DFT results

Within PBE+D3(BJ), AgGaSSe (P-6m2) is found to have an atomic volume of 23.6 Å^3/atom.